- CsCl-type zirconium cobalt: BEEF-vdW spin moment of Zr 0.09 μB, spin moment of Co 1.17 μB
- ZrCl3 [P63/mcm]: BLYP (remark: it relaxed far from the starting structure) spin moment of Zr 0.00 μB